Calculated properties

Within PBEsol on HSE06 geometries, C on O's site next to Si on Zr's site in monoclinic ZrO2 (P21/c) (charge -1, spin 1/2, on the O site with 4 Zr at a mean 2.21 Å, about C1 symmetry, nucleus: Zr with 6 O at 2.04 to 2.30 Å and 1 C at 2.38 Å, 2.38 Å from the atom with the most spin) (remark: this charge is never the stable one) is found to have a quadrupole interaction constant eQV_zz/h for zirconium-91 of -29.0 MHz and a Voronoi atomic spin population ρ of 0.056 electrons. The reaction O-H* + GaMe3 → O-GaMe2* + CH4 (first ligand exchange) on α-Al2O3(0001) bearing 5.1 terminal OH and 5.1 bridging OH per nm² (hydroxylated) (1.37 nm² supercell) was studied in HSE06-D3(BJ)//r2SCAN+rVV10 (remark: not checked against measurements; includes a rearrangement after desorption), where its desorption energy E_des of the gaseous product equals 0.00 eV. Within r2SCAN+rVV10, the etch step (*Ge)(*GeH)2Ge(OH) + HF(g) → (*Ge)(*GeH)GeF(OH) + *GeH2 (HF breaking the Ge-Ge chain bond) on H-terminated Ge(110) (one H per surface Ge atom) (1.36 nm² surface cell) is found to have a change in outward dipole moment per cell from the initial surface to the transition state of -0.04 e Å, a Hirshfeld charge of the reacting F in the TS of -0.24 e, a Hirshfeld charge of the reacting H in the TS of 0.01 e and an out-of-plane dipole change per cell with the reaction products still adsorbed (relative to the surface before reaction, positive outwards) of 0.03 e Å. Within HSE06 hybrid DFT, N(O)–Y(Zr) in HZO (HfZrO4) (No. 7) (polar orthorhombic phase, Hf and Zr in alternate (001) planes, charge +3, spin 1/2, on the O site with 1 Hf and 2 Zr at a mean 2.11 Å, about C1 symmetry, nucleus: Hf with 6 O at 1.98 to 2.24 Å and 1 N at 2.25 Å, 2.25 Å from the atom with the most spin) (remark: the isotropic part lacks core polarization) is found to have a ¹⁷⁷Hf Fermi contact hyperfine interaction of -13.7 MHz and a ¹⁷⁷Hf anisotropic hyperfine parameter b (A∥ = a + 2b) of 4.94 MHz. Within transition-state theory on r2SCAN+rVV10, the etch step (*N)2(*NH)SiF + HF(g) + NH3(g) → (*N)(*NH)SiF2 + *NH + NH3(g) (HF breaking the Si-N back bond (to *N), with NH3 as the proton's relay) on β-Si3N4(0001) (OH: 6.0 nm⁻², NH: 6.0 nm⁻²) (1.50 nm² surface cell) (remark: this method missed its lab check on barriers; a proton is already shared or passed in the adsorbed state; the products lie above the transition state; the surface is metastable, as it has a lower form) is found to have a base-10 logarithm of the first-order rate constant in s⁻¹ for reaction of the adsorbed reactant at 25 °C of -5.9. The reaction Hf* + 4 F* + 4 Sn(acac)2(g) → Hf vacancy + Hf(acac)4(g) + 4 SnF(acac)(g) at a top Hf atom (originally bonded to 6 F) on amorphous form of HfOF2 (1.39 nm² surface cell) was studied in r2SCAN+rVV10 (remark: this method missed its lab check on which materials etch; one site of one small amorphous model), where its net reaction energy per atom removed equals 1.99 eV. Within r2SCAN meta-GGA, O trapped at a vacancy of C in W2C (P-31m) (the lowest of the inequivalent C sites, O next to 4 W and 2 C) (remark: rough, from a coarse k-mesh) is found to have a V_rel of 2.6 Å3. Within ωB97X-D3(BJ), the transition state of the gas-phase ligand exchange Rh(EtCp)(CO)2 + AlCl3 → RhCl(CO)2 + Al(EtCp)Cl2 (singlet pathway, elementary step 2 of 2) is found to have an Al-C bond distance (bond that forms during the reaction) of 1.99 Å and a Mayer bond order of the Al–C bond formed in the reaction of 1.07. bulk CdTe (F-43m) in which 6.25% of the tellurium sites are occupied by antimony (impurity density 9.0×10²⁰ cm⁻³) (periodic dopant array, charge state q = 0, cell fixed to the undoped r2SCAN+rVV10 lattice, no SOC) was studied in HSE06 on r2SCAN geometries (remark: not checked against measurements), where its rms hole–impurity matrix element times supercell volume at momentum transfer 0.68 Å⁻¹, 0.19 eV from the band edge equals 180 eV Å³. A surface Hf atom (bonded to 5 O, and to O of the adsorbate; 1.1 Å below the adsorbate-free surface's top heavy atom) beside intact adsorbed EtCOOH on clean m-HfO2(-111) (areal coverage of 0.76 per square nanometer) was studied in r2SCAN ΔSCF on r2SCAN+rVV10 geometries (remark: its lab check passed, but had no case like this; its calibration, in a metal, may not carry over; at best metastable, as a reacted form is lower; a bond of the surface opens; less sure for a transition metal in a compound), where its BE(Hf 4f7/2) relative to E_vac of the surface prior to adsorption (single-line experimental calibration) equals 21.47 eV. Within RPBE//r2SCAN+rVV10, the etch step *Ga + *AsH2 + HBr(g) → *Ga-Br + AsH3(g) (HBr turning AsH2 into AsH3; once the site has reacted with 1 HBr) on fully OH- and H-capped GaAs(110), with one OH atop each uppermost Ga and one H atop each uppermost As (1.35 nm² surface cell) (remark: not checked against measurements; the surface is metastable, as it has a lower form) is found to have a reaction energy from the separated reactants to the separated products of -0.53 eV. the elementary step CHC(C)CH(O)CC* + * → CHC(C)CHO* + C2* on Ir(100) was studied in RPBE//rev-vdW-DF2, where its forward activation barrier from the adsorbed reactant equals 0.30 eV. Within r2SCAN meta-GGA, Ni replacing Co at the Σ5 (310) symmetric tilt boundary about [001] in fluorite-structured CoSi2 (solute swapped for a Co atom 2.9 Å from the plane of the boundary, one per 0.89 nm² of boundary area) (remark: not checked against measurements) is found to have a segregation energy relative to a substitutional site in bulk CoSi2 (negative = favorable segregation) of 0.10 eV. Within rev-vdW-DF2, Rh(CH2CHCH2)(CH2CHCH)(ads) on (Al,Rh)-terminated RhAl(110) with I preadsorbed at 3.0 nm⁻² (surface cell area 1.01 nm²) is found to have a minimum adsorbate–surface Rh–Al distance of 2.38 Å, a shortest rhodium-rhodium bond from adsorbate to surface of 2.73 Å, a minimum adsorbate–surface C–Rh distance of 2.13 Å, a longest Rh-C bond length in the adsorbate of 2.34 Å and a longest intra-adsorbate C-C bond length of 1.46 Å. Within PBEsol at r2SCAN's lattice, a vacancy of Ga next to interstitial H in zinc-blende GaP (F-43m) (charge -2, C3v symmetry, local vibrational mode: the 3rd highest of 3, mostly of atoms other than the defect's H, in a phonon gap) (remark: its lab check passed, but had no case like this) is found to have a harmonic wavenumber for a supercell of 64 lattice sites with single-k-point sampling of 257 1/cm. Randomly placed Mo atoms on Ti sites in TiSi2 (Fddd) (11.9 per 100 lattice sites, or 36% of the Ti sites) was studied in DFT (PBEsol), where its typical nearest-neighbour Mo–Mo separation equals 3.19 Å, its typical d_NN(Mo→Ti) equals 3.16 Å, its typical d_NN(Mo→Si) equals 2.53 Å, its typical nearest-neighbour Ti–Ti separation equals 3.15 Å, its typical d_NN(Ti→Si) equals 2.52 Å and its typical nearest-neighbour Si–Si separation equals 2.49 Å.